DFT results

[DFT-r2SCAN] As1 In3 P1 Sb1 (Cm, monoclinic), +1.5% [100] uniaxial strain: cell volume per atom = 29.8 Å³ per atom
[DFT-PBEsol] Br6 Cs2 In1 Li1 (P4/mmm, tetragonal): mass per unit volume = 4.384 g/cm^3, average nearest-neighbor distance = 2.855 Å, length of lattice vector a = 5.455 Å, c = 11.04 Å, mean bond length between the Br site and its 2 nearest neighbours = 2.738 Å
[DFT-PBE] Sn2VSe6, sheet: work function Φ = 5.62 eV
[DFT-PBEsol] zinc-blende SiC, -1% biaxial strain parallel to (111): energy difference ΔE with respect to the unstrained lattice = 3.959 meV/atom, mean biaxial stress (tension positive) = -6.170 GPa
[PBE+D3(BJ)] CuSbPCl (P3m1), -2.25% biaxial strain in the (0001) plane (remark: doubtful): strain component in the direction normal to (0001) = 2.347 %
[vdW-DF-cx] Mg1 Se2 Zn1 (R3̄m, rhombohedral): polycrystalline shear modulus in the Voigt-Reuss-Hill approximation = 36.49 GPa, E_Hill = 93.55 GPa, single-crystal elastic constant C11 = 126.1 GPa, single-crystal elastic constant C12 = 48.96 GPa, single-crystal elastic constant C13 = 40.38 GPa
[PET-OMAD-S (machine-learned potential)] Cu2 O4 Zn1 (I4₁/a, tetragonal), -0.5% biaxial strain parallel to (110): energy difference ΔE with respect to the unstrained lattice = 0.307 meV/atom, mean biaxial stress (tension positive) = -0.898 GPa
[DFT-PBE] S5 Se3 W4 (P3m1, trigonal), ε_biax = -3% in the (0001) plane, all other strains zero: mh* (harmonic average over directions) = 1.241 m_0